Computed values

HSE06 run on hexagonal Hf2N2Se in P6_3/mmc, #194 finished: total magnetic moment per atom = 0.00 μB/atom
r2SCAN run on CaAuAl in Pnma finished: total magnetic moment per atom = 0.00 μB/atom
r²SCAN+rVV10 run on orthorhombic NbS3 in Pnma, #62 finished: total magnetic moment per atom = 0.00 μB/atom
rev-vdW-DF2 run on orthorhombic TaI2Br3 in Pmmn, #59 finished: total magnetic moment per atom = 0.00 μB/atom
PBE run on CeNiBe in P-62m finished: total magnetic moment per atom = 0.00 μB/atom
r2SCAN run on hexagonal RbZnP in P6_3/mmc, #194 finished: total magnetic moment per atom = 0.00 μB/atom
r2SCAN run on monoclinic VO2(ClO2) in C2, #5 finished: total magnetic moment per atom = 0.00 μB/atom
r2SCAN run on tetragonal SrNbN2 in P4/nmm, #129 finished: total magnetic moment per atom = 0.00 μB/atom
r2SCAN run on NaAu in R-3m finished: total magnetic moment per atom = 0.00 μB/atom
r²SCAN+rVV10 run on orthorhombic BiSbSe2S in Pnma, #62 finished: total magnetic moment per atom = 0.00 μB/atom
r2SCAN run on LaAlSi in P63/mmc finished: total magnetic moment per atom = 0.00 μB/atom
r2SCAN run on tetragonal ordered MgSn0.5Ge0.5P2 in I-42m, #121 finished: total magnetic moment per atom = 0.00 μB/atom
r2SCAN run on Li2AgAu in Fm-3m finished: total magnetic moment per atom = 0.00 μB/atom
r²SCAN+rVV10 run on tetragonal CdInAlTe4 in I-4, #82 finished: total magnetic moment per atom = 0.00 μB/atom
r2SCAN run on hexagonal RbHg(CO3)F in P-6, #174 finished: total magnetic moment per atom = 0.00 μB/atom
PBE run on NaTl3F4 in R-3m finished: total magnetic moment per atom = 0.00 μB/atom
BEEF-vdW run on cubic TiRe2Si in Fm-3m, #225 finished: total magnetic moment per atom = 0.00 μB/atom
r²SCAN+rVV10 run on tetragonal SrIr2As2 in I4/mmm, #139 finished: total magnetic moment per atom = 0.00 μB/atom
r2SCAN run on orthorhombic ScHfGaGe3 in Amm2, #38 finished: total magnetic moment per atom = 0.00 μB/atom
r2SCAN run on tetragonal Be2ZrF8 in I-4m2, #119 finished: total magnetic moment per atom = 0.00 μB/atom
r2SCAN run on cubic Pd3In7 in Im-3m, #229 finished: total magnetic moment per atom = 0.00 μB/atom
r2SCAN run on BaMg(CO3)2 in R-3m finished: total magnetic moment per atom = 0.00 μB/atom
r2SCAN run on Mg3NiPt2Sn3 in P-62m finished: total magnetic moment per atom = 0.00 μB/atom
HSE06+D3 run on HfNBr in Pmmn finished: total magnetic moment per atom = 0.00 μB/atom